With harmonic transition-state theory on rev-vdW-DF2, we obtain for the reaction CH2CHCCH* → CH2CHCC* + H* on Mo(111) (remark: this method missed its lab check on barriers) a log10 of the forward rate constant in s⁻¹ (200 °C) of 10.2, a log10 of the forward rate constant in s⁻¹ (300 °C) of 10.8, a log10 of the forward rate constant in s⁻¹ (400 °C) of 11.1, a log10 of the backward rate constant in s⁻¹ (300 °C, per site at unit coverages) of 5.5 and a log10 of the reaction probability per collision from the gas (300 °C) of 0.0.

Calculations on the Os(Si) defect in beta-silicon nitride (net spin 1 μB at charge -3 and 2 μB at charge -4) with r2SCAN (remark: one charge is never the lowest (negative U); the spin is unsure; an unsure charge correction; this method missed its lab check) yield a transition level above valence band (-3/-4) of 4.14 eV and a transition level below conduction band (-3/-4) of 0.85 eV.

Calculations on an In atom (bonded to 5 O; 2.90 Å from the defect) at interstitial H (charge -1; as a hydroxyl; nearest metals Ga at 2.4 Å, In at 2.7 Å, In at 2.9 Å, Zn at 2.9 Å and In at 3.1 Å) in amorphous In-Ga-Zn-O (In:Ga:Zn = 2:1:1) with HSE06 on r2SCAN geometries (remark: such values missed their lab check, which had only other elements; a learned potential made the glass; the structure isn't a minimum in HSE06; it may ionize in a larger cell; metals trap two of the electrons, and in HSE06 such forms are almost never as stable as charge +1; includes a lasting rearrangement of the glass; the sign means little, as η is near 1) yield a quadrupole coupling C_Q of ¹¹⁵In of -128 MHz.

Calculations on Ni-site Zn in the Σ5 (310)/[001] symmetric tilt GB of NiAl with the CsCl structure (1.29 solute atoms per nm²) with RPBE (remark: not checked against measurements) yield a segregation energy from the same sort of site in bulk NiAl (negative if bound) (most stable site) of -0.62 eV.

Calculations on W4/Ta(110) (unreacted with the surface) with r2SCAN+rVV10 (remark: this method missed its lab check) yield an energy of the heaped or upright form less the flat-lying form of 2.28 eV.

With RPBE on rescaled r2SCAN geometries, we obtain for a free-standing 1.09 nm thick (110) film of iridium [Fm-3m] (8 atomic layers, with 9.5 F atoms/nm² adsorbed in an ordered layer on the top face, 300 K, current along [001]) (remark: not checked against measurements; functionals differ widely on its moments; for the clean film: a lower magnetic state may have been missed) a ratio to the clean film's ballistic conductance (along the same crystal direction) of 0.633.

Calculations on interstitial F in α-quartz SiO2 [P3221] (charge -1, atom: Si with 4 O at 1.65 to 1.73 Å and 1 F at 1.72 Å, 1.7 Å from the defect) with r2SCAN ΔSCF (remark: such values missed their lab check; the frozen core may make Si's shifts 10 to 20% too large) yield a core-level Si 2p binding-energy shift (relative to the perfect crystal) of -1.37 eV, an initial-state part of the Si 2p shift (relative to the perfect crystal) of -1.26 eV and a final-state (screening) part of the Si 2p shift (relative to the perfect crystal) of -0.11 eV.

Calculations on an O dangling bond (backed by one Si) near the interface of SiO2 on Si(001) (3.8 Å into the amorphous SiO2 from interface 1, total charge 0, reaction: O-H + H′2 → O-H′ + HH′) with r2SCAN+rVV10 + transition-state theory with a kT/h prefactor (remark: one path at one site in one model; the reactants have a lower arrangement; the same calculation in HSE06 missed its lab check) yield a log10 of the zero-point-corrected forward rate per second (at 125 °C) of -20.8 and a log10 of the zero-point-corrected forward rate per second (at 400 °C) of -6.8.

Calculations on N on O's site next to a vacancy of O in hexagonal La2O3 [P-3m1] (in its lowest form at each charge) with r2SCAN (remark: not checked against measurements) yield a lowest principal value of the elastic dipole (positive if it expands the crystal) (charge +1, Fermi level at the valence band top) of -0.5 eV, a middle principal value of the elastic dipole (positive if it expands the crystal) (charge +1, Fermi level at the valence band top) of 1.3 eV and a highest principal value of the elastic dipole (positive if it expands the crystal) (charge +1, Fermi level at the valence band top) of 4.4 eV.

With r2SCAN, we obtain for wurtzite GaN with 41.7% Y on the cation sublattice (stress-free, one quasi-random Ga28Y20N48 cell, single domain) (remark: not checked against measurements) a piezoelectric constant e33 of 1.98 C/m², a piezoelectric constant e31 of -0.63 C/m², a piezoelectric constant e15 of -0.34 C/m² and a piezoelectric constant e31,f of a clamped film of -1.87 C/m².

With r2SCAN, we obtain for an O atom (neighbours Ga at 1.87 Å (which has 4 O), In at 2.08 Å (5 O), In at 2.17 Å (4 O), Zn at 2.37 Å (6 O); 3.44 Å from the defect) at an O vacancy (charge +1; the missing O was bonded to 2 In, 1 Ga and 1 Zn; nearest metals In at 1.9 Å, Zn at 2.3 Å, In at 2.8 Å, Ga at 3.3 Å and Ga at 3.4 Å) in amorphous InGaZnO4 cooled from the melt at 270 K/ps (remark: a learned potential made the glass; it may ionize in a larger cell; this form is never the stable one in HSE06) a net s spin on the atom (in its PAW sphere) of 0.009 electrons and a net p spin on the atom (in its PAW sphere) of 0.053 electrons.

With harmonic transition-state theory on r2SCAN+rVV10//rev-vdW-DF2, we obtain for the reaction N2H4* → NH2NH* + H* on Ru(0001) precovered with 1.3 (EtCp) per nm² (1.59 nm² cell) (remark: the same calculation in rev-vdW-DF2 missed its lab check on clean surfaces' barriers; any barrier to entering the layer is left out) a log10 of the reaction probability per collision from the gas (300 °C, if the layer doesn't block it) of 0.0.

With PBEsol, we obtain for polar orthorhombic (Pca21) Hf0.5Zr0.5O2 with Y on 6.25% of the cation sites and compensating vacancies on 1.56% of the O sites (stress-free, one quasi-random Hf15Zr15Y2O63 cell, lowest unconstrained path found for polarization reversal in 32 formula units) (remark: not checked against measurements) a switching barrier of 38.3 meV per formula unit.

With PBEsol, we obtain for rock-salt MgO with 4 Be for Mg in 16 formula units (one quasi-random cell, (001) film clamped to the lattice of VN, space group P1, pseudocubic axes a ≤ b) (remark: not checked against measurements; includes local shifts around the defects) a mean polar displacement of Mg along a of 0.033 Å, a mean polar displacement of Mg along b of 0.038 Å, a mean polar displacement of Mg along c of 0.090 Å and an ionic polarization from formal charges of 48.5 μC/cm².

Calculations on the (O(i)–O(i)) defect complex in silicon (charge 0, Cs symmetry) with HSE06 at r2SCAN's lattice yield a mean distance from O to 2 Si neighbours (for one of the defect's two O, 64-site cell, one k-point) of 1.630 Å and a mean distance from O to 2 Si neighbours (for the other of the defect's two O, 64-site cell, one k-point) of 1.638 Å.

With HSE06 on r2SCAN geometries, we obtain for an O atom (neighbours Zn at 1.98 Å (which has 4 O), Ga at 2.01 Å (5 O), In at 2.14 Å (5 O), In at 2.37 Å (4 O); 2.31 Å from the defect) at an O vacancy holding one H (charge -1; as H on metal; the missing O was bonded to 2 In and 2 Zn; nearest metals In at 1.3 Å, In at 1.7 Å, In at 2.8 Å, Zn at 3.8 Å and Ga at 3.8 Å) in amorphous In-Ga-Zn-O (In:Ga:Zn = 3:1:2) (remark: such values missed their lab check; a learned potential made the glass; metals trap two of the electrons, and in HSE06 such forms are almost never as stable as charge +1) a quadrupole coupling C_Q of ¹⁷O of -2.12 MHz and a field-gradient asymmetry η of 0.36.

With r2SCAN+rVV10, we obtain for a substrate-free ZrO2 film with a thickness of 8 cation layers, cut parallel to the (001) plane of the polar Pca21 crystal (polar axis c, bare, faces named by its polarization as cut) (remark: this method missed its lab check; the film left that phase as it relaxed, and what it became depends on the search) a change from the bulk in the spacing between cation layers 1 and 2 (counted from the polarization's positive face) of 4.9 %, a change from the bulk in the spacing between cation layers 2 and 3 (counted from the polarization's positive face) of 4.7 %, a change from the bulk in the spacing between cation layers 3 and 4 (counted from the polarization's positive face) of 4.3 %, a change from the bulk in the spacing between cation layers 4 and 5 (counted from the polarization's positive face) of 4.3 %, a change from the bulk in the spacing between cation layers 5 and 6 (counted from the polarization's positive face) of 4.5 % and a change from the bulk in the spacing between cation layers 6 and 7 (counted from the polarization's positive face) of 4.0 %.

Calculations on one Xe atom on free-standing graphene with a six-atom hole (one ring) whose 6 rim atoms each carry one H with RPBE-D3(0) on r2SCAN+rVV10 geometries (remark: r2SCAN+rVV10 missed its lab check on the few such cases measured; partly strain, at r2SCAN+rVV10's lattice constant) yield an energy relative to the free gas (at the transition state for passing through) of 3.82 eV and a barrier to pass through the sheet from its physisorption well of 4.00 eV.

With PBE0-D3(BJ)/SMD//B3LYP-D4 with no outer waters, we obtain for the aqueous conversion of [Hf(H3SiO4)2(OH)2(H2O)2] (octahedral, singlet, ligand bound by 2 O, protonated at O ×6) to [Hf(H3SiO4)2(OH)2(H2O)3] (pentagonal bipyramidal, singlet, ligand bound by 2 O, protonated at O ×6) (balanced by liquid water; ligand, in any protonation state: silicate) (remark: not checked against measurements) a standard Gibbs energy change at 25 °C of 28.7 kJ/mol.

With r2SCAN with a full core hole, we obtain for an O atom (neighbours Ga at 1.90 Å (which has 5 O), Ga at 1.94 Å (4 O), Zn at 2.18 Å (4 O), In at 2.25 Å (5 O); 1.91 Å from the defect) at an O vacancy (charge +2; the missing O was bonded to 3 Ga; nearest metals Ga at 1.9 Å, Ga at 1.9 Å, Ga at 2.4 Å, Zn at 2.7 Å and Zn at 3.1 Å) in amorphous In-Ga-Zn-O (In:Ga:Zn = 1:3:2) (remark: such values missed their lab check; a learned potential made the glass) a shift of the onset of the O K-edge absorption (relative to the same atom without the defect) of 0.81 eV and a shift of the centroid of the O K-edge absorption (relative to the same atom without the defect) of -0.02 eV.

With LC-ωPBE-D3(BJ)/SMD//B3LYP-D4 with no outer waters, we obtain for the aqueous conversion of [Co(HPO4)(H2O)5] (octahedral, quartet, ligand bound by 1 phosphoryl O, protonated at phosphoryl O) to [Co(HPO4)(H2O)4] (square pyramidal, quartet, ligand bound by 1 phosphoryl O, protonated at phosphoryl O) (balanced by liquid water; ligand, in any protonation state: phosphate) (remark: not checked against measurements; a structure keeps a stray imaginary mode) a standard Gibbs energy change at 25 °C of 12.7 kJ/mol.

With r2SCAN+rVV10//rev-vdW-DF2, we obtain for AlH(CH3)2_ad → Al(CH3)2_ad + H_ad on Al-terminated γ-TiAl (110) (remark: this method puts whole depositions too far uphill; the slab's lower magnetic state isn't used) a reaction energy (each species adsorbed separately) of -0.19 eV.

With HSE06 (partly with r2SCAN force constants) + T-matrix and Boltzmann transport, we obtain for the Bi(C) defect in 4H-silicon carbide [P63mc] (4H polytype, hexagonal (h) C site, charge +1, no free-carrier scattering, 1e20 defects/cm³, averaged over directions) (remark: the same calculation in r2SCAN missed its lab check on dopants that give free carriers; the defect's scattering is probably a little low; from a small supercell, whose images affect the defect strongly) a lattice thermal conductivity at 300 K (free paths limited by boundaries to 20 nm) of 24.5 W/(m K), a lattice thermal conductivity at 300 K (free paths limited by boundaries to 100 nm) of 50.9 W/(m K) and a lattice thermal conductivity at 300 K (free paths limited by boundaries to 1000 nm) of 78.1 W/(m K).

With HSE06, we obtain for V_O defect in the interface region of a-SiO2 on a-InGaZnO4, interface model 2 (5.4 Å into the amorphous SiO2 from interface 1, total charge 0, reaction: Si-Si + H2O → Si-OH + H-Si) (remark: one path at one site in one model; may include a change elsewhere in the stack; not checked against measurements) a forward barrier of 2.47 eV, a reverse barrier of 2.45 eV and a reaction energy (final less initial state) of 0.02 eV.

With transition-state theory on HSE06-D3(BJ)//r2SCAN+rVV10, we obtain for HfCl4 adsorbed on a full inhibitor layer of bis(dimethylamino)dimethylsilane (bound by SiMe2(NMe2)2 + H* → SiC4H12N* + C2H7N; 1.4 per nm²), less one molecule per cell, on Cu2O(100) with 5.6 bridging OH/nm² (model of native copper oxide) (1.43 nm² cell, gas at 10 Pa) (remark: not checked against measurements; with estimated vibrations) a log10 of the equilibrium fractional coverage by the intact molecule, ignoring reactions (250 °C) of 0.0.

Calculations on the gas-phase reaction HfCp2Cl2 + Si(OH)3(Si(OH)3) → Hf(Si(OH)3)Cp2Cl + SiCl(OH)3 (second reactant: a molecular model of an oxygen vacancy, which is an Si-Si bond; surface modeled: silica) with PW6B95-D3(BJ)//ωB97X-D3(BJ) (remark: not checked against measurements) yield a reaction enthalpy at 298 K of 40.4 kJ/mol.

With transition-state theory on PBEsol with r2SCAN+rVV10's prefactor, we obtain for a Co adatom on bare GaAs(110) (remark: the same calculation in r2SCAN+rVV10 missed its lab check on barriers; it lies within the top layers, so is no ordinary adatom; assumes that the spin changes freely along the path) a rate per path of hopping in the second easiest direction (25 °C) of 2.5e-22 s⁻¹, a rate per path of hopping in the second easiest direction (100 °C) of 1.9e-15 s⁻¹, a rate per path of hopping in the second easiest direction (250 °C) of 1.3e-07 s⁻¹ and a rate per path of hopping in the second easiest direction (400 °C) of 0.0029 s⁻¹.

With optB88-vdW on rev-vdW-DF2 geometries, we obtain for an ordered monolayer of the thiol C8H18S (R-SH → RS* + H*, R = octyl, H* on a surface anion) on bare GaN(10-10) surface (3.04 molecules per nm², 1 per cell) (remark: this kind of calculation missed its lab check; such changes were mostly too negative) a change in work function on coating (the step in the vacuum level, with no band bending) of -0.23 eV.

With r2SCAN, we obtain for GaAs (F-43m) with Si on 3.12% of the Ga sites (6.9×10²⁰ cm⁻³) (periodic array of neutral dopants, at the undoped r2SCAN lattice, no spin-orbit coupling) (remark: not checked against measurements) a shift on doping of the lowest level into which the conduction band edge splits of -0.108 eV, a spectral weight of the lowest level into which the conduction band edge splits of 91 %, a shift on doping of the second-lowest level into which the conduction band edge splits of 0.265 eV and a spectral weight of the second-lowest level into which the conduction band edge splits of 8 %.

Calculations on an O atom (of a hydroxyl; neighbours In at 2.11 Å (which has 6 O), In at 2.24 Å (5 O); H at 0.976 Å; 0.98 Å from the defect) at interstitial H (charge -1; as a hydroxyl; nearest metals In at 2.6 Å, In at 2.7 Å, Ga at 2.9 Å, Ga at 3.0 Å and Ga at 3.2 Å) in In-Ga-O in the amorphous phase (In:Ga at. ratio 1:2) with HSE06 on r2SCAN geometries (remark: such values missed their lab check; a learned potential made the glass; metals trap two of the electrons, and in HSE06 such forms are almost never as stable as charge +1; includes a lasting rearrangement of the glass; the sign means little, as η is near 1) yield a quadrupole coupling C_Q of ¹⁷O of 6.23 MHz and a field-gradient asymmetry η of 0.85.

With LAK + Landauer transport, we obtain for a junction of two Cu3Au-type Al3Sc(111) electrodes separated by a layer of H with an areal density of 8.1 atoms nm⁻² (listed from the bottom up, close-packed rows parallel, the two leads aligned) (remark: the same calculation in r2SCAN missed its lab check on sharp joins of pure metals; an idealized interface; a lower structure may exist) a specific resistance of 0.838 fΩ m², a mean electron reflection probability of 31.2 % and a Landauer conductance per area of 0.3716 ×10¹⁵ S/m².

With r2SCAN-D4//ωB97X-D3(BJ) (ωB97X-V for some structures), we obtain for the gas-phase addition pathway from RuOF4 + H2 to RuH(OH)F4 (remark: not checked against measurements; spin-contaminated; a species has a lower, rearranged form) a reaction enthalpy at 298 K of 67.0 kJ/mol.